amorphous InGaZnO$_{4}$ cooled from the melt at 270 K/ps, H atom (neighbours Ga at 1.67 Å (which has 4 O), Zn at 1.82 Å (4 O); nearest O at 2.44 and 2.47 Å) at interstitial H (charge -1; as H on metal; nearest metals Ga at 1.7 Å, Zn at 1.8 Å, Zn at 2.6 Å, In at 3.0 Å and Ga at 3.1 Å) by HSE06 on r²SCAN geometries (remark: such values missed their lab check, which had only other elements; a learned potential made the glass; usually not the lowest form at this charge) -> NQCC C_Q for ²H 0.070 MHz, asymmetry parameter of the nuclear quadrupole interaction 0.17